Calculated properties

Q: What does DD-r²SCAN give for substitutional Hf on the Y site in cubic Y<sub>2</sub>O<sub>3</sub> in Ia-3, cubic (on the Y site with 6 O neighbours at a mean 2.28 Å, net spin 1 μB at charge 0 and 0 μB at charge -1, in a metastable form at charge 0) (remark: a lower electronic state was found; the host also self-traps holes; such values missed their lab check)?
A: The vertical photoluminescence energy for hole capture at charge -1 is 4.86 eV.

Task: estimate the HISS result for a complex of a Si-site vacancy and interstitial F in 4H-SiC in P6<sub>3</sub>mc, hexagonal (on the hexagonal site of Si, net spin 1 μB at charge 0 and 2 μB at charge -1) (remark: the spin is unsure; may be a broken-symmetry spin state; such values missed their lab check).
Answer: vertical PL energy, conduction band electron captured by the defect at q = 0 0.95 eV, vertical photoionization energy for electron emission from charge state -1 1.88 eV, vertical photoluminescence energy for hole capture at charge -1 1.80 eV and optical ionization energy (vertical) for hole detrapping from charge 0 2.73 eV

Task: estimate the HISS result for substitutional Pt on the In site in zinc-blende InP in F-43m, cubic (net spin 2 μB at charge +1 and 3 μB at charge 0) (remark: the spin is unsure; such values missed their lab check).
Answer: vertical PL energy, conduction band electron captured by the defect at q = +1 1.25 eV, vertical photoionization energy for electron emission from charge state 0 1.59 eV, vertical photoluminescence energy for hole capture at charge 0 0.14 eV and optical ionization energy (vertical) for hole detrapping from charge +1 0.48 eV

Q: What does HISS give for S on O's site next to interstitial H in monoclinic HfO2 in P21/c (on the O site with 3 Hf neighbours at a mean 2.08 Å, net spin 1 μB at charge +2 and 0 μB at charge +1) (remark: it has rearranged away from the named sites; one charge is never the lowest (negative U); such values missed their lab check)?
A: The vertical PL energy, conduction band electron captured by the defect at q = +2 is 3.16 eV and the vertical photoionization energy for electron emission from charge state +1 is 5.95 eV.

Task: estimate the DD-r²SCAN result for Sn on In's site next to a vacancy of O in bixbyite In2O3 in Ia-3 (on the In site with 6 O neighbours at a mean 2.19 Å, net spin 1 μB at charge +2 and 0 μB at charge +1) (remark: one charge is never the lowest (negative U); the pair isn't bound at some charges; the host also self-traps holes; such values missed their lab check).
Answer: vertical photoluminescence energy for hole capture at charge +1 1.66 eV

Task: estimate the HISS result for substitutional Cr on the La site in A-La<sub>2</sub>O<sub>3</sub> (net spin 4 μB at charge -1 and 5 μB at charge -2, in a metastable form at charge -1) (remark: one charge is never the lowest (negative U); the spin is unsure; the host also self-traps holes; such values missed their lab check).
Answer: vertical photoluminescence energy for hole capture at charge -2 3.44 eV

Task: estimate the HSE06 hybrid DFT result for substitutional Pb on the Zn site in wurtzite ZnO in P6<sub>3</sub>mc, hexagonal (net spin 1 μB at charge +1 and 0 μB at charge 0) (remark: such energies were too low in their lab check).
Answer: vertical PL energy, conduction band electron captured by the defect at q = +1 0.32 eV, vertical photoionization energy for electron emission from charge state 0 1.82 eV, vertical photoluminescence energy for hole capture at charge 0 0.73 eV and optical ionization energy (vertical) for hole detrapping from charge +1 2.22 eV

Task: estimate the r2SCAN meta-GGA result for interstitial N in BN in F-43m (net spin 1 μB at charge 0 and 0 μB at charge -1) (remark: such energies were too low in their lab check).
Answer: vertical PL energy, conduction band electron captured by the defect at q = 0 1.51 eV, vertical photoionization energy for electron emission from charge state -1 2.85 eV, vertical photoluminescence energy for hole capture at charge -1 2.15 eV and optical ionization energy (vertical) for hole detrapping from charge 0 3.48 eV

Q: What does HSE06 hybrid DFT give for substitutional Ni on the Ti site in anatase TiO<sub>2</sub> in I4<sub>1</sub>/amd, tetragonal (net spin 1 μB at charge -1 and 2 μB at charge -2) (remark: a lower electronic state was found; such energies were too low in their lab check)?
A: The vertical PL energy, conduction band electron captured by the defect at q = -1 is 0.89 eV and the vertical photoionization energy for electron emission from charge state -2 is 3.36 eV.

Task: estimate the HISS result for substitutional Sc on the Ce site in ceria (CeO<sub>2</sub>) (net spin 1 μB at charge 0 and 0 μB at charge -1) (remark: such values missed their lab check).
Answer: vertical PL energy, conduction band electron captured by the defect at q = 0 1.43 eV and optical ionization energy (vertical) for hole detrapping from charge 0 2.84 eV

Task: estimate the HISS result for a complex of substitutional Fe on the Ga site and interstitial F in wurtzite GaN in P6<sub>3</sub>mc, hexagonal (net spin 3 μB at charge +1 and 4 μB at charge 0, in a metastable form at charge 0) (remark: the same atoms are lower as another defect; may be a broken-symmetry spin state; the pair isn't bound at some charges; such values missed their lab check).
Answer: vertical PL energy, conduction band electron captured by the defect at q = +1 2.81 eV and optical ionization energy (vertical) for hole detrapping from charge +1 1.24 eV

Task: estimate the r2SCAN meta-GGA result for an Al-on-N antisite in 2H-AlN (net spin 1 μB at charge +3 and 0 μB at charge +2, in a metastable form at charge +2) (remark: one charge is never the lowest (negative U); such energies were too low in their lab check).
Answer: vertical PL energy, conduction band electron captured by the defect at q = +3 2.09 eV, vertical photoionization energy for electron emission from charge state +2 3.74 eV, vertical photoluminescence energy for hole capture at charge +2 1.17 eV and optical ionization energy (vertical) for hole detrapping from charge +3 2.82 eV